Calculated properties

methylated a-SiO2 representing SiOCH, with surface densities of 2.8 nm⁻² for Si-CH3 and 1.4 nm⁻² for OH, RuO4 adsorbed on a full inhibitor layer of butyltrihydroxysilane (bound by Si(nBu)(OH)3 → SiC4H11O3* + H*; 2.8 per nm²), less one molecule per cell,, A = 1.45 nm² per cell
functional: transition-state theory on rev-vdW-DF2//r2SCAN+rVV10
remark: not checked against measurements; one patch of a glass that a learned potential made; the slab may have a lower form; with estimated vibrations
Arrhenius Ea for molecular desorption at 250 °C: 0.52 eV
log10(k_des/s⁻¹) for molecular desorption at 150 °C: 9.2
log10(k_des/s⁻¹) for molecular desorption at 250 °C: 10.4
log10(k_des/s⁻¹) for molecular desorption at 350 °C: 11.2